When cubic TiZrBa$_2$O$_6$ [Fm-3m, no. 225] (at a pressure of 20 GPa) is calculated with PBE, the ⟨ε$_∞$⟩ is 5.577, the orientationally averaged refractive index in the long-wavelength limit is 2.362 and the n$_e$ − n$_o$ is 0.000.
When CdIn2Se4 [P-42m] (+1% biaxial strain in the (001) plane, other dimensions held) is calculated with r²SCAN, the energy difference ΔE with respect to the unstrained lattice is 1.269 meV per atom and the average in-plane stress (tensile positive) is 0.780 GPa.
We ran optB88-vdW on CdI2-type RhTe$_2$ (remark: doubtful: it includes the strain energy of another functional's geometry) and found that its heat of formation is -0.31 eV atom⁻¹.
We ran PET-OMat-S (machine-learned potential) on ScCu2 [I41/amd] and found that its heat of formation is -0.14 eV atom⁻¹.